Simulation summary

* La2NiGa12 in P4/nbm: DFT-r2SCAN color coordinate L* 81, CIELAB a* (+ red, − green) 1, b* (CIELAB color) -2, CIELAB chroma C* 2